Simulation summary

Compound, Space group, System, Method, Remark, Result
monoclinic Au₂Cs₃I, C2/m, C2/m ordered phase, r²SCAN, doubtful, electron band mass 0.98 m_0
monoclinic InCd₂CuSe₄, Cm, -, PET-MAD-S 1.6 (machine-learned potential), -, E_f -0.63 eV atom⁻¹
delafossite LaCuO2, R-3m, -0.8% biaxial strain in the (10-10) plane, r2SCAN+D4, doubtful, hole conductivity effective mass (directional harmonic mean) 1.979 m_0
orthorhombic CuPr₂N₃, Immm, -, PBEsol, -, theoretical density 8.290 g cm⁻³; mean distance to the closest neighbouring atom 2.075 Å; a 3.344 Å; cell parameter along the b axis 3.802 Å; c-axis lattice parameter 12.21 Å; average Pr-site bond length (7 nearest neighbors) 2.478 Å